Computed values

According to r²SCAN, NaCd3Sn (I4/mmm) has a net moment of 0.00 μB/atom.
At the r2SCAN+rVV10 level, BaNiS2 (P4/nmm) shows a net moment of 0.00 μB/atom.
According to r²SCAN, Sr4AlGe3 (Pmm2) has a net moment of 0.00 μB/atom.
At the r²SCAN level, tetragonal ZnSO4 (I-4, No. 82) shows a net moment of 0.00 μB/atom.
According to rev-vdW-DF2, trigonal InRhCl6 (indium rhodium chloride) (P312, No. 149) has a net moment of 0.00 μB/atom.
At the r²SCAN level, orthorhombic HfTi2Ir2B2 (hafnium titanium iridium boride) (Cmmm, No. 65) shows a net moment of 0.00 μB/atom.
According to HSE06+D3, monoclinic ICl (P21/c, No. 14) has a net moment of 0.00 μB/atom.
At the r²SCAN level, tetragonal Nb3N4 (niobium nitride) (I-4m2, No. 119) shows a net moment of 0.00 μB/atom.